First-principles data

r2SCAN+rVV10 run on clean β-Ga2O3(010) surface, top Ga atom (originally bonded to 3 O) carrying 3 SCH3 (the surface has 3 H on its O atoms), periodic surface cell, 1.37 nm² in area (remark: a state may be metastable; the surface is metastable, as it has a lower form) finished: q_Bader(Ga) = 1.62 e, net Bader charge of all ligands = -1.22 e, outward relaxation of the Ga atom = 0.70 Å, minimum Ga-surface bond length = 1.87 Å, Nb(Ga–surface), remaining = 2
PBEsol on HSE06 geometries run on monoclinic HfO2, Sc on the Hf site neighboring Sc on the Hf site (Sc_Hf–Sc_Hf), charge -1, spin 1/2, about C1 symmetry, nucleus: Sc with 7 O at 2.06 to 2.33 Å, part of the defect, 2.17 Å from the atom with the most spin (remark: this charge is never the stable one) finished: net spin within the atom's Voronoi cell = -0.009 electrons
HSE06 on r2SCAN geometries run on amorphous In-Ga mixed oxide with a molar In-to-Ga ratio of 1:5, O atom (bonded to 3 Ga; 3.66 Å from the defect) at interstitial H (charge -1; as a hydroxyl; nearest metals Ga at 2.4 Å, In at 2.6 Å, Ga at 2.7 Å, Ga at 2.9 Å and Ga at 2.9 Å) (remark: such values missed their lab check; a learned potential made the glass; metals trap two of the electrons, and in HSE06 such forms are almost never as stable as charge +1) finished: electric quadrupole coupling constant C_Q of the O-17 nucleus = 4.59 MHz
r2SCAN+rVV10 run on In3AlAs4 [P-43m], Ir on In's site, an ordered alloy (remark: the spin is unsure) finished: number of singly occupied orbitals in the +2 charge state = 0.0, number of singly occupied orbitals in the +1 charge state = 1, on-site magnetic moment of Ir in the +1 charge state, integrated over the PAW sphere = 0.41 μB
ωB97X-V run on product complex for the gas-phase ligand-exchange reaction MoH2Cl3 + AlH3 → MoH3Cl2 + AlH2Cl, doublet spin state finished: Al–Cl distance (bond formed in the reaction) = 2.10 Å, aluminum-chlorine bond order from Mayer analysis for the bond that the reaction forms = 1.18
DFT (r2SCAN) run on Ir diffusion along the (11-21)[1-100] symmetric tilt grain boundary in hcp Ru (remark: this method missed its lab check) finished: segregation energy from the Ru lattice interior, most stable bulk site as reference (negative = stable segregation) = 0.00 eV
DFT (r2SCAN) run on MgO [Fm-3m], B on Mg's site next to F on O's site, charge 0, Cs symmetry, local vibrational mode: the 2nd highest of 2, an asymmetric O-B-O stretch (remark: its lab check passed, but had no case like this) finished: ¹¹B→¹⁰B isotope shift of the harmonic frequency for the defect's B atom = 21.1 cm^-1
RPBE ΔSCF on r2SCAN+rVV10 geometries run on uncovered (111) face of iridium, surface Ir atom (bonded to 9 Ir, and to O of the adsorbate; 0.1 Å above the adsorbate-free surface's top heavy atom; one of 3 alike) beside the adsorbed product of the step OH* → O* + H* (earlier: OH is adsorbed alone), at a coverage of 0.98/nm² (remark: the product may have lower forms) finished: Ir 4f7/2 BE (vs. EF, one-point calibration to experiment) = 60.59 eV, Ir 4f7/2 BE shift from the substrate signal = -0.22 eV
RPBE//rev-vdW-DF2 run on the reaction Ti(N(CH3)2)2(NH2)(Cp)* → Ti(HN(CH3)2)(N(CH3)2)Cp(NH)* on N/Ti-terminated TiN(100) (remark: further bonds break past the saddle) finished: Ea from the adsorbed reactant = 1.24 eV
r2SCAN ΔSCF on r2SCAN+rVV10 geometries run on hydroxylated hexagonal La2O3(0001), with 10.0 OH per nm², N atom (in C4H12N2Ti; bonded to 2 C and Ti; accepting an H bond from O; one of 2 alike) of the adsorbed product of the step O-H* + O-Ti(NMe2)3* → (O)2Ti(NMe2)2* + HNMe2 (earlier: Ti(NMe2)4 binds at O-H and loses NMe2 as HNMe2), coverage 0.83 per nm² (remark: not checked against measurements; one of several forms of this termination; the surface is metastable, as it has a lower form; the product may have lower forms; a little less sure, as it converged slowly) finished: N 1s XPS chemical shift vs. N bonded to 2 C and Ti in gas-phase Ti[N(CH3)2]4 = -1.27 eV, final-state (screening) part of the N 1s shift (relative to N bonded to 2 C and Ti in gaseous Ti(NMe2)4) = -0.68 eV
DFT (LDA) run on C-doped anatase TiO2 (1 C replacing Ti per 16 f.u.), stress-free, space group P1, the ideal anatase cell's axes a ≤ b (remark: not checked against measurements; the cell is polar, so this may be a frozen ferroelectric's response; includes local shifts around the defects) finished: formal-charge ionic polarization = 16.8 μC/cm2
DD-PBE0 on HSE06 geometries run on wurtzite GaN [P63mc], Sc on Ga's site next to interstitial N, charge +2, spin 1/2, about Cs symmetry, nucleus: Ga with 4 N at 1.92 to 1.97 Å, 4.68 Å from the atom with the most spin, mean of 2 alike finished: net spin within the atom's Voronoi cell = 0.002 electrons
r2SCAN with HSE06 band edges run on tetragonal MgF2, Be on the Mg site (Be_Mg), at the chemical-potential limit giving the lowest formation energy, Δμ(Be) = -8.34 eV, Δμ(Mg) = -9.34 eV (elemental references) (remark: not checked against measurements) finished: E_form at the VBM (q = 0) = 1.29 eV, formation energy ΔEf with the Fermi level at the center of the bandgap = 1.29 eV
rev-vdW-DF2 run on reaction Al(N(CH3)2)2(Me-amd)* → Al(N(CH3)2)(Me-amd)* + N(CH3)2* on Al/Cu-terminated η2-CuAl(001) (axes b < c < a), Me-amd: N,N'-dimethylacetamidinate (remark: this method puts whole depositions too far uphill) finished: reaction energy relative to isolated adsorbed species, without coadsorbate interactions = 0.06 eV
ωB97X-D3(BJ) run on gaseous IrH(CH2CHCH2)(CH3O)(CO)3 finished: μ = 2.33 D
hybrid DFT (HSE06) run on cubic ZnTe, H in an interstitial position neighboring Cl on the Te site (H_i–Cl_Te), most stable geometry for each charge state (remark: the pair may not be bound; not checked against measurements) finished: shift of the defect formation energy on -1.5% hydrostatic volume change, q = +2, Fermi level pinned at the valence band maximum = 134 meV, shift of the defect formation energy on +1.5% hydrostatic volume change, q = +2, Fermi level pinned at the valence band maximum = -141 meV, change in defect formation energy at -2% biaxial strain in the (001) plane, most favorable orientation, charge state +2, Fermi level at the VBM = 258 meV, change in defect formation energy at +2% biaxial strain in the (001) plane, most favorable orientation, charge state +2, Fermi level at the VBM = -9 meV, ΔE_form (-1% strain, uniaxial stress ∥ [110], q = +2, EF at VBM, most stable orientation) = 128 meV, ΔE_form (+1% strain, uniaxial stress ∥ [110], q = +2, EF at VBM, most stable orientation) = -7 meV
PBEsol on r2SCAN geometries run on W [Pm-3n], Ir migration by the interstitial mechanism (remark: the same calculation in r2SCAN missed its lab check) finished: E_saddle,max − E_sub = 7.91 eV
PBE0-D3(BJ)/SMD//B3LYP-D4 run on H3PO4-assisted aqueous reaction of H2O with the ring cluster SiF2NH(SiH2NH)3 (a model of silicon nitride) that breaks the Si–N bond of SiF2-NH, 3 additional explicit water molecules, 1 M etchant, associative mechanism (remark: this method missed its lab check) finished: relative Gibbs energy of intermediate 3 (adduct, 25 °C, separated reactants = 0) = 14.2 kJ mol⁻¹, free energy of the H-transfer transition state TS4 relative to the isolated reactants at 25 °C = 27.9 kJ mol⁻¹, Gibbs free energy of the fourth intermediate (adduct) relative to the separated reactants at 25 °C = -12.7 kJ mol⁻¹, ΔG of the fifth intermediate (adduct) vs. separated reactants at 25 °C = -29.0 kJ mol⁻¹, ΔG(isolated reactants → adduct IM6) at 25 °C = 20.2 kJ mol⁻¹, ΔG_TS7 relative to the separated reactants, Si-O cleavage, 25 °C = 44.2 kJ mol⁻¹
DD-r2SCAN run on HfZrO4 [Pc], vacancy on the Zr sublattice neighboring Ta on the Hf site (V_Zr–Ta_Hf), ordered phase of the alloy, minimum-energy defect configuration at each q (remark: its two charges lie on unlike sites or axes; not checked against measurements) finished: (−1/−3) transition level above the valence band = 2.11 eV, ∂(ε(-1/-3) − E_VBM)/∂P = 16 meV/GPa, pressure dependence of the (-1/-3) level depth below EC, d(EC − ET)/dP = -2 meV/GPa
RPBE on rescaled r2SCAN geometries run on Rh [Fm-3m], free-standing 1.21 nm thick (110) film, 9 atomic layers, with 9.8 F atoms/nm² adsorbed in an ordered layer on the top face (remark: functionals differ widely on its moments) finished: electronic density of states D(EF) per atom of the conducting material = 1.72 states/(eV atom)
HISS run on N on Si's site near the interface of nitrided SiO2 on Si(001), 2.6 angstroms inside the silicon from interface 1 (remark: one site in one model; includes a wider rearrangement of the stack; the same calculation in HSE06 missed its lab check) finished: E(0/-1) − EV, with EV of Si = 0.85 eV
r2SCAN+rVV10 run on bare Mo(110), band of the C-H stretch of CH bonded to two C and O (one mode per cell) at the reacting site after the step AlMe2(OiPr) → AlMe(OiPr)* + Me*, 1.1 nm² cell (remark: the product may have lower forms) finished: avg. bond length (stretching bonds) = 1.113 Å, longitudinal Cartesian force constant between the bonded atoms = 23.4 eV/Å²
r2SCAN-D4//ωB97X-D3(BJ) run on the reactant complex of the gas-phase ligand exchange Ti(N(CH3)2)2Cl2 + BH3 → TiH(N(CH3)2)2Cl + BH2Cl, singlet (remark: not checked against measurements) finished: enthalpy change from the free reactants at 298 K = -38.3 kJ mol⁻¹
r2SCAN+rVV10 run on short-circuited Mo(110)/ZrO2(001)/Mo(110) capacitor with a polar Pca2_1 film, 8 cation planes thick, bcc Mo strained to fit the film, abrupt single-domain model, polarization counted from cubic fluorite, with 1/2 H added for each outermost cation at its top interface, polarized toward the top interface (remark: not checked against measurements) finished: P⊥(mid-film)/P⊥(bulk) = 97 %
hybrid DFT (HSE06) run on N-vacancy–2H complex near the interface of an Al2O3 overlayer on GaN(0001), in the GaN, 1.5 Å away from interface 1 with Al2O3, gallium face (0001) (remark: one site in one model; shallow levels aren't counted; the passivant doesn't stay bonded at the defect; the defect moves or rebonds away from this site; includes a wider rearrangement of the stack; its depth differs with its charge) finished: lowest-energy charge state with the Fermi level at the GaN valence band edge = 5 e, stable charge state at the CBM of GaN = -1 e
DFT (r2SCAN) run on tetragonal Mo2N [I41/amd], freestanding 0.21-nm-thick (100)-oriented thin film, 1 monolayer, 300 K, transport along [001] (remark: not checked against measurements; magnetic here, unlike the bulk, perhaps spuriously) finished: width-normalised Sharvin conductance GSh/W = 3.02 G₀/nm, ballistic conductance per unit area = 1.10 ×10¹⁵ S/m², specific ballistic conductance (G/A) divided by its bulk value = 1.29, σ/σ_bulk (same constant τ) = 1.15, relative contribution of the higher-conductance spin channel to the ballistic conductance = 50 %
ωB97M-V/SMD//B3LYP-D4 run on B-O bond breaking by aqueous HF etchant in a B(OH)2-OSi(OH)3 cluster model of BSG (borosilicate glass), 6 additional explicit water molecules, 1 M etchant, associative mechanism (remark: this method missed its lab check; the change with temperature is unreliable) finished: maximum Gibbs energy rise from the reactants or any minimum to a later transition state at 80 °C = 52.4 kJ mol⁻¹, lg(k/s⁻¹) per bond from Eyring theory at 80 °C and c(etchant) = 1 mol/L = 5.1
RPBE//r2SCAN+rVV10 run on Br adsorbed on clean Al(100), coverage 0.8 nm⁻², reaction 1/2 Br2(g) → Br(surface), periodic surface cell, 1.27 nm² in area (remark: r2SCAN+rVV10 missed its lab check) finished: average reaction energy from zero to this coverage = -1.41 eV
RPBE at r2SCAN's lattice run on zincblende ZnS, H in an interstitial position neighboring H in an interstitial position (H_i–H_i), charge 0, D2d symmetry, local vibrational mode: the 3rd highest of 4, mainly a rattling of the whole H2 molecule finished: ω_harm (64-site cell, 1 k-point) = 652 cm^-1
rev-vdW-DF2 on r2SCAN+rVV10 geometries run on HfAl2O5 with an amorphous structure, one Ar atom, at one cell's bottleneck, in a ring of 4 Al, 1 Hf and 5 O atoms, centred 1.89 Å from the nearest atom of the undisturbed glass, closest contact Ar to Al 2.35 Å (remark: not checked against measurements; a learned potential made the glass; bonds of the glass change; one of the path's saddles is unconfirmed, so the barrier may be too low) finished: activation energy for permeation, from the gas phase to the top of the easiest path through the glass = 4.95 eV, overall diffusion barrier along the optimal minimum-energy path (MEP) through the glass, referenced to the lowest-energy site = 3.71 eV
rev-vdW-DF2 run on splitting of surface-bound CH2OH into surface-bound CH2 and OH on the Si-terminated (210) face of HfSi (b shortest, a longest) (remark: this method missed its lab check) finished: Ea from the adsorbed reactant = 0.37 eV
RPBE run on single Cu atom adsorbed on the Pt(111) surface at 1/4 ML N coverage (remark: the same calculation in r2SCAN+rVV10 missed its lab check on metal adatoms; the added element's arrangement is assumed) finished: Ead, free-atom reference (negative for exothermic adsorption) = -2.317 eV